DFT results

Task: estimate the DFT-r2SCAN result for W3N in P6322, hexagonal.
Answer: volume 13 Å³ per atom

Q: What does r2SCAN+rVV10 give for Sn2PtS4Se2 in P3m1, trigonal?
A: The computed smallest direct gap is 1.434 eV.